Computed values

Calculations on a pair of neutral Ti and Kr atoms in vacuum (lowest state found, referenced to the free atoms) with scalar-relativistic ωB97M-V (remark: not checked against measurements) yield a pair interaction energy at an interatomic distance of 0.6 Å of 783.1 eV, a pair interaction energy at an interatomic distance of 0.7 Å of 487.0 eV, a pair interaction energy at an interatomic distance of 0.8 Å of 311.4 eV, a pair interaction energy at an interatomic distance of 0.9 Å of 201.0 eV, a pair interaction energy at an interatomic distance of 1 Å of 131.5 eV and a pair interaction energy at an interatomic distance of 1.1 Å of 88.44 eV.

Calculations on a pair of neutral Br and Pb atoms in vacuum (lowest state found, referenced to the free atoms) with scalar-relativistic LDA (remark: not checked against measurements; lacks spin-orbit coupling, which matters here) yield a pair interaction energy at an interatomic distance of 1.1 Å of 159.7 eV, a pair interaction energy at an interatomic distance of 1.2 Å of 103.8 eV, a pair interaction energy at an interatomic distance of 1.3 Å of 68.09 eV, a pair interaction energy at an interatomic distance of 1.4 Å of 44.56 eV, a pair interaction energy at an interatomic distance of 1.5 Å of 28.72 eV and a pair interaction energy at an interatomic distance of 1.6 Å of 17.91 eV.

With scalar-relativistic LDA, we obtain for a pair of neutral Al and Te atoms in vacuum (lowest state found, referenced to the free atoms) (remark: not checked against measurements) a pair interaction energy at an interatomic distance of 1.1 Å of 73.50 eV, a pair interaction energy at an interatomic distance of 1.2 Å of 49.30 eV, a pair interaction energy at an interatomic distance of 1.3 Å of 33.10 eV, a pair interaction energy at an interatomic distance of 1.4 Å of 21.77 eV, a pair interaction energy at an interatomic distance of 1.5 Å of 13.65 eV and a pair interaction energy at an interatomic distance of 1.6 Å of 7.791 eV.

With scalar-relativistic r²SCAN, we obtain for an isolated pair of neutral F and Cu atoms (lowest electronic state found, relative to the separate atoms) (remark: not checked against measurements) a pair interaction energy at an interatomic distance of 0.45 Å of 688.8 eV, a pair interaction energy at an interatomic distance of 0.5 Å of 490.9 eV, a pair interaction energy at an interatomic distance of 0.6 Å of 265.7 eV, a pair interaction energy at an interatomic distance of 0.7 Å of 153.1 eV, a pair interaction energy at an interatomic distance of 0.8 Å of 90.60 eV and a pair interaction energy at an interatomic distance of 0.9 Å of 52.77 eV.

With scalar-relativistic MP2, we obtain for an isolated pair of neutral Se and Hf atoms (lowest electronic state found, relative to the separate atoms) (remark: not checked against measurements; lacks spin-orbit coupling, which matters here; less sure, as one determinant describes the pair poorly) a pair interaction energy at an interatomic distance of 1.2 Å of 78.49 eV.

With scalar-relativistic Hartree-Fock, we obtain for an isolated pair of neutral Na and Ru atoms (lowest electronic state found, relative to the separate atoms) (remark: not checked against measurements) a pair interaction energy at an interatomic distance of 1.1 Å of 57.28 eV, a pair interaction energy at an interatomic distance of 1.2 Å of 37.89 eV, a pair interaction energy at an interatomic distance of 1.3 Å of 25.08 eV, a pair interaction energy at an interatomic distance of 1.4 Å of 17.05 eV, a pair interaction energy at an interatomic distance of 1.5 Å of 12.04 eV and a pair interaction energy at an interatomic distance of 1.6 Å of 8.258 eV.

Calculations on a pair of neutral S and W atoms in vacuum (lowest state found, referenced to the free atoms) with scalar-relativistic MP2 (remark: not checked against measurements) yield a pair interaction energy at an interatomic distance of 0.45 Å of 2276.5 eV, a pair interaction energy at an interatomic distance of 0.5 Å of 1631.2 eV, a pair interaction energy at an interatomic distance of 0.6 Å of 890.9 eV, a pair interaction energy at an interatomic distance of 0.7 Å of 525.4 eV and a pair interaction energy at an interatomic distance of 0.8 Å of 321.7 eV.

With scalar-relativistic ωB97M-V, we obtain for an isolated pair of neutral Ga and Ag atoms (lowest electronic state found, relative to the separate atoms) (remark: not checked against measurements) a pair interaction energy at an interatomic distance of 0.7 Å of 666.9 eV, a pair interaction energy at an interatomic distance of 0.8 Å of 409.1 eV, a pair interaction energy at an interatomic distance of 0.9 Å of 258.2 eV, a pair interaction energy at an interatomic distance of 1 Å of 164.8 eV, a pair interaction energy at an interatomic distance of 1.1 Å of 104.0 eV and a pair interaction energy at an interatomic distance of 1.2 Å of 65.01 eV.